Computed values

Calculations on rhombohedral CdF6Hf (R-3, rhombohedral) with r²SCAN (remark: doubtful: it relaxed to a cell whose proportions differ from the given one's by over 8%) yield a formation energy of -3.51 eV per atom.

Calculations on LaMnNP (P4/nmm) (-1.5% biaxial strain in the (001) plane) with r²SCAN yield a volume of 14.7 Å³ per atom.